ScInN2 (P4/mmm) (-1% uniaxial strain along [110]) was studied in GW (G0W0 from PBE), where its calculated lowest direct band-gap energy E_dir equals 1.266 eV.